Computed values

According to PBEsol, Ga2 Na2 S3 Se1 (C2, no. 5) has a B_0 of 34 GPa.

According to GFN1-xTB (tight binding), As1 In5 P4 (I4̄m2, no. 119) has a B_0 of 64 GPa.

Measurements on Ni2Si (orthorhombic Pbnm, Pnma) find a bulk modulus of 147 GPa (x-ray diffraction). At the PBEsol level, Ni2Si (Fm-3m) shows a B_0 of 185 GPa.

According to MACE-MPA-0 (machine-learned potential), Sc4Zr2In2ON (I4/mmm) has a B_0 of 102 GPa.

At the PET-MAD-S 1.6 (machine-learned potential) level, F2 Mg2 Te1 (I4/mmm, no. 139) shows a B_0 of 67 GPa.

At the PBEsol level, Se1 Sn5 Te4 (C2/m, no. 12) shows a B_0 of 49 GPa.

At the PBEsol level, NaLiZnPbSe4 (Pc) shows a B_0 of 30 GPa.

At the LDA level, CsTiO6Cl (P312) shows a B_0 of 73 GPa.

At the PBEsol level, PdNiCu4 (P4/mmm) shows a B_0 of 184 GPa.

At the PET-OMat-S (machine-learned potential) level, Co3 Ge1 In2 (Cmmm, no. 65) shows a B_0 of 124 GPa.

At the PET-OMAD-S (machine-learned potential) level, S1 Te1 Zn2 (P3m1, no. 156) shows a B_0 of 59 GPa.

At the MACE-MPA-0 (machine-learned potential) level, Ge1 P8 Si5 (R3̄m, no. 166) shows a B_0 of 108 GPa.